Calculated properties

crystal & case & functional & remark & result \\
\hline
InAlP2 (P-4m2) with Si replacing 1.56% of the P atoms, i.e. 3.4×10²⁰ Si atoms per cm³ & ordered alloy, periodic array of neutral dopants, at the undoped r2SCAN lattice, no spin-orbit coupling & LAK on r2SCAN geometries & not checked against measurements & calculated mean energy of the minority-spin impurity band in the gap (above the valence band edge) 0.46 eV; calculated bottom of the minority-spin impurity band in the gap (above the valence band edge) 0.36 eV; calculated top of the minority-spin impurity band in the gap (above the valence band edge) 0.60 eV; filling of the minority-spin impurity band in the gap 0.0 %; share on Si of the minority-spin impurity band in the gap 21 %; share on Si's neighbors of the minority-spin impurity band in the gap 29 % \\
Si3Ge:Cd (P-4m2, [Cd] = 7.5×10²⁰ cm⁻³, 6.25% of Ge sites) & ordered alloy, periodic array of neutral dopants, at the undoped r2SCAN lattice, no spin-orbit coupling & LAK on r2SCAN geometries & not checked against measurements; its carriers are neither clearly free nor bound; the valence band edge is ill-defined & calculated mean energy of the minority-spin impurity band in the gap (above the valence band edge) 0.18 eV; calculated bottom of the minority-spin impurity band in the gap (above the valence band edge) -0.05 eV; calculated top of the minority-spin impurity band in the gap (above the valence band edge) 0.45 eV; filling of the minority-spin impurity band in the gap 34 %; share on Cd of the minority-spin impurity band in the gap 17 %; share on Cd's neighbors of the minority-spin impurity band in the gap 28 % \\
cubic BN (F-43m) doped with C on 3.12% of the B sites (2.7×10²¹ cm⁻³) & periodic array of neutral dopants, at the undoped r2SCAN lattice, site symmetry 3m, no spin-orbit coupling & LAK on r2SCAN geometries & not checked against measurements; the valence band edge is ill-defined & calculated mean energy of the minority-spin impurity band in the gap (above the valence band edge) 0.14 eV; calculated bottom of the minority-spin impurity band in the gap (above the valence band edge) -0.23 eV; calculated top of the minority-spin impurity band in the gap (above the valence band edge) 0.52 eV; filling of the minority-spin impurity band in the gap 100 %; share on C of the minority-spin impurity band in the gap 5 %; share on C's neighbors of the minority-spin impurity band in the gap 42 % \\
AlAs (F-43m) with O replacing 3.12% of the As atoms (6.8×10²⁰ cm⁻³) & periodic array of neutral dopants, at the undoped r2SCAN lattice, site symmetry 3m, no spin-orbit coupling & DFT (r2SCAN) & not checked against measurements & calculated mean energy of the minority-spin impurity band in the gap (above the valence band edge) 1.81 eV; calculated bottom of the minority-spin impurity band in the gap (above the valence band edge) 1.36 eV; calculated top of the minority-spin impurity band in the gap (above the valence band edge) 1.93 eV; filling of the minority-spin impurity band in the gap 0.0 %; share on O of the minority-spin impurity band in the gap 11 %; share on O's neighbors of the minority-spin impurity band in the gap 30 % \\